PET-OMAD-S+D3(BJ) (machine-learned potential) predicts that Al<sub>2</sub>InGaO<sub>6</sub> (space group R3, #146) ([11-20] axis strained by +1.6%, remaining dimensions unchanged) has an E<sub>strain</sub> of 2.941 meV per atom and an applied uniaxial stress (σ > 0 for tension) of 6.098 GPa.
DFT (PBEsol) predicts that LaBiAl2O6 (space group R32) has a hole effective mass (harmonic mean over directions) of 1.823 mₑ.
DFT (PBE) gives GaAl<sub>3</sub>B<sub>2</sub>P<sub>6</sub> (space group Cm, #8) (under biaxial strain of -4.5% in the (100) plane, other dimensions fixed) a ⟨d<sub>NN</sub>⟩ of 2.096 Å, a smallest first-neighbour distance of phosphorus of 1.939 Å and a maximum first-shell P–neighbour separation r<sub>max</sub> of 2.345 Å.
DFT (PBEsol) gives Nb<sub>6</sub>As<sub>5</sub>P (space group C2, #5) a G<sub>Hill</sub> of 100.6 GPa, a modulus of elasticity (Hill average) of 254.8 GPa, a ν (Hill average) of 0.267, a v<sub>L</sub> (polycrystal) of 6.325 km s⁻¹, an isotropic aggregate V<sub>S</sub> of 3.568 km s⁻¹ and a θ<sub>D</sub> from the mean sound velocity of 460.8 K.
DFT (PBE) predicts that MoCoNiCu (space group I-4m2, #119) has an average volume per atom of 12.1 Å³/atom.
LAK predicts that InSc<sub>4</sub>N<sub>5</sub> (space group R3m, #160) has a hole effective mass (harmonic mean over directions) of 0.703 mₑ.
MACE-MPA-0 (machine-learned potential) predicts that Cu<sub>2</sub>MnTiS<sub>4</sub> (space group I-42m, #121) (remark: not the ground state; without LO-TO splitting) has a maximum zone-center phonon frequency (no LO-TO splitting) of 371 1/cm.
DFT (PBE) predicts that Sc<sub>2</sub>TaNbN<sub>4</sub> (space group P3m1, #156) (-1.2% equibiaxial strain in (11-20)) has an electronic density of states near the Fermi level (within about 0.4 eV) of 0.116 states/eV per atom, an E<sub>strain</sub> of 5.900 meV per atom and a mean in-plane stress σ<sub>∥</sub> (positive = tensile) of -7.051 GPa.
DFT (PBE) predicts that ZrNbTi<sub>2</sub>O<sub>8</sub> (space group C222, #21) has an average volume per atom of 12.9 Å³/atom.
DFT (PBEsol) gives a sheet of Bi2S3 (+1.2% biaxial strain in its plane) (remark: without LO-TO splitting) a maximum zone-center phonon frequency (no LO-TO splitting) of 256 1/cm.
DFT (PBEsol) predicts that Ni<sub>6</sub>GeSi<sub>2</sub> (space group P-62m, #189) has a ΔH<sub>f</sub> of -0.52 eV atom⁻¹.
PBEsol+U predicts that TiVO4 (space group Cmmm) (+1.5% biaxial strain in the (100) plane) has a maximum atom-resolved spin moment of 1.004 Bohr magnetons.
DFT-LDA gives Y2GaAlN4 (space group Imma) (Imma order with 46% unlike pairs) (remark: doubtful: it includes the strain energy of another functional's geometry) an energy relative to the ordered P2/m structure of 8.134 meV per atom.
DFT (PBE) predicts that rutile HfO2 (space group P42/mnm) (remark: doubtful: it includes the strain energy of another functional's geometry) has a relative energy (fluorite-type polymorph taken as zero) of -59.99 meV per atom.
r2SCAN meta-GGA predicts that Ag<sub>2</sub>InSn (space group P3m1, #156) (remark: doubtful) has an electronic density of states near the Fermi level (within about 0.2 eV) of 0.346 states/eV per atom.
GFN1-xTB (tight binding) gives Sn<sub>7</sub>Ge (space group P-43m, #215) an average volume per atom of 32.7 Å³/atom.